Calculated properties

- AlBNAs in No. 8: PET-MAD-S 1.6 (machine-learned potential) (remark: without LO-TO splitting) top zone-centre optical mode 1165 cm^-1
- ZnSnO3 in C2/m: MACE-MPA-0 (machine-learned potential) (remark: without LO-TO splitting) top zone-centre optical mode 630 cm^-1